Calculated properties

HfAl, (110) film, ~12 Å thick, outermost Hf replaced by Ta
functional: PBEsol
mean distance to the nearest neighbour: 2.707 Å
height between the outermost atoms: 10.39 Å
distance from a replaced site to the nearest atom of the rest of the film: 2.695 Å